Crystal; Space group; Functional; Debye temperature from elastic wave velocities [K]
Ti2MoCu; P4/mmm; PBEsol; 355.2